According to r2SCAN, the boron-oxygen pair (B$_\text{N}$–O$_\text{N}$) in hexagonal BN (expt. lattice, Q = +1) (remark: such values missed their lab check, which had only other elements) has an initial-state B 1s core-level binding energy shift relative to the pristine crystal for an atom 4.0 Å from the defect center of 1.15 eV.